Calculated properties

LaCl$_3$(10$\bar{1}$0) facet, reaction LaBr* + Cl* + HBr(g) → LaBr2* + HCl(g) at a top La atom (originally bonded to 8 Cl), surface area of 1.96 nm² per cell
functional: r2SCAN+rVV10
remark: not checked against measurements
ΔE of ligand uptake: -0.09 eV

amorphous InGaZnO4, reaction Zn-O + HCl → Zn-Cl + H-O of one molecule with one Zn-O bond, at one 1.97 Å bond picked for a low product, with the attacked Zn bonded to 4 O, and the leaving O to 2 Zn and 2 In at angles of 84°, 113° and 166° to the bond
functional: r2SCAN on r2SCAN+rVV10 geometries
remark: the same calculation in r2SCAN+rVV10 missed its lab check on reaction energies; a learned potential made the glass; other bonds change too; the search is unsure in glasses with a metal; the molecule falls apart with no barrier; the attacked bond doesn't fully break
Δ$_r$E relative to the infinitely separated molecule and glass, negative if exoergic: -0.73 eV